Computed values

When La2InSi2 in Pbam is calculated with r²SCAN, the V/N is 26 Å³/atom.
When TlTbW2O8 in C2/c is calculated with r²SCAN, the V/N is 13 Å³/atom.
When Zr2SnP in R3m is calculated with r²SCAN, the V/N is 21 Å³/atom.
We ran r2SCAN+rVV10 on C7H4FeN3O2S2 in P-1 and found that its average Bader charge of Fe is 1.23 e, its average Bader charge of C is 0.06 e, its average Bader charge of O is -0.43 e, its average Bader charge of N is -0.42 e, its average Bader charge of H is 0.07 e and its average Bader charge of S is 0.09 e.
When Ba2PtO3 in Immm is calculated with r²SCAN, the average Bader charge of Ba is 1.51 e, the average Bader charge of Pt is 0.70 e and the average Bader charge of O is -1.24 e.
We ran r²SCAN on BaMg2Au4Al in R-3m and found that its mean ε2 over 800–2500 nm (interband only, no Drude term) is 35.
When Sc5Pd6Ag in Immm is calculated with r²SCAN, the ρ × λ (worst axis) is 12.3 ×10⁻¹⁶ Ω m².
We ran r2SCAN+U+rVV10 on CsCo2InCl8 in R-3 and found that its net magnetic moment μ is 0.0 Bohr magnetons per atom.
When GdYO2Cl2 in P4mm is calculated with r2SCAN shifted to the HSE06 gap, the ordinary index n_o at 589 nm (E ⊥ c) is 1.99 and the n (E ∥ c, λ = 589 nm) is 1.95.
We ran HSE06 on Tl3UF8 in I4/mmm and found that its calculated minimum direct energy gap is 2.98 eV.
When CaZn13 in Fm-3c is calculated with r²SCAN, the bulk modulus B_0 is 87 GPa.
We ran r²SCAN on Ca2Au3Si in Cm and found that its optical reflectivity R at 450 nm is 55 %, its optical reflectivity R at 550 nm is 55 %, its optical reflectivity R at 633 nm is 55 % and its optical reflectivity R at 650 nm is 55 %.